Computed values

orthorhombic WMoGe2Si2 (010) [No. 38], t_film = 6.9 Å by N12 => calculated band gap 0.00 eV
trigonal HfSn2Se6 [No. 162], isolated sheet, number of layers: 1 by LDA => electron affinity χ 5.98 eV
trigonal Rb2NaRhCl6 (10-10) [No. 164], t_film = 18.0 Å by LDA (VWN) (remark: doubtful: it includes the strain energy of another functional's geometry) => specific surface energy 0.15 J/m²
cubic Nb3Ru [No. 223], neutral carbon interstitial, simulation box of 32 atoms by r2SCAN+SOC => mean density of states in a window of roughly ±0.4 eV centred on EF 0.689 states/eV per atom
monoclinic NbPt2Pd6 (100) [No. 12], t_film = 11.1 Å by r2SCAN+SOC => mean density of states in a window of roughly ±0.2 eV centred on EF 0.879 states/eV per atom
RuB [P-6m2], In substituting for Ru, 1 in 18 by PBEsol (remark: doubtful) => energy of substitution 4.06 eV
rhombohedral Mg2NiCu3 [No. 166], calcium dopant on a magnesium site, site fraction 1/8 by PBEsol => mean density of states in a window of roughly ±0.4 eV centred on EF 0.399 states/eV per atom
orthorhombic Mg3CdSn2O8 [No. 44] by rev-vdW-DF2 => calculated maximum gap around the Fermi energy 2.131 eV, calculated HOMO-LUMO energy gap ΔEHL 2.131 eV
triclinic Ca3Ag4Al7 [No. 2], neutral antisite silver on the aluminum sublattice (6-fold site), simulation box of 28 atoms by PBEsol => mean density of states in a window of roughly ±0.4 eV centred on EF 0.378 states/eV per atom
hexagonal Sc5Si3 [No. 193], bismuth dopant on a scandium site (8-fold site), 10% Bi-doped by PBEsol => mean density of states in a window of roughly ±0.4 eV centred on EF 0.722 states/eV per atom
tetragonal CrNi4 [No. 87] by r²SCAN => calculated band gap 0.00 eV
tetragonal Ta2Ru3Al (101) [No. 123], t_film = 11.8 Å by AM05 => mean density of states in a window of roughly ±0.2 eV centred on EF 0.571 states/eV per atom